crystal; case; functional; remark; nearest-neighbour Ni–F distance, charge state +3 [Å]; off-center displacement of Ni (charge state +3) [Å]; nearest-neighbour Ni–F distance, charge state +2 [Å]; off-center displacement of Ni (charge state +2) [Å]; nearest-neighbour Ni–F distance, charge state +1 [Å]; off-center displacement of Ni (charge state +1) [Å]
β-YF3; Ni_Y defect; r2SCAN meta-GGA; this charge state isn't settled; 1.77; 0.62; 1.77; 0.63; 1.79; 0.57